Computed values

Task: estimate the hybrid DFT (HSE06) result for the (Si_Ga + V_Ga) complex in gallium arsenide (GaAs) (lowest-energy configuration for each charge state) (remark: it may have changed its form).
Answer: defect level (-1/-2) above Ev with -2% biaxial strain in the (001) plane, in the energetically preferred orientation 0.491 eV

Task: estimate the hybrid DFT (HSE06) result for the (V_Al + H_i) complex in aluminum arsenide (AlAs) (lowest-energy configuration for each charge state) (remark: the spin is unsure; it may have changed its form; not checked against measurements).
Answer: defect level (0/-1) above Ev with -2% biaxial strain in the (001) plane, in the energetically preferred orientation 0.569 eV